Within RPBE on rescaled r²SCAN geometries, cleavage through a sheet of Ir on Rh sites in the (111) plane of Rh (Fm-3m) (4.0 Ir per nm² or 1 per 4 primitive cells of the plane, neutral cell, cut between atomic planes 2.19 Å apart) (remark: not checked against measurements) is found to have a rigid ΔW_sep per Ir atom (doped minus pure crystal) of 0.17 eV, a critical stress σ_c for rigid cleavage, estimated at the r²SCAN peak-stress opening of 31.2 GPa and a relative change in maximum cleavage stress with respect to the pristine crystal, estimated at the separation where the r²SCAN traction peaks of 4.6 %.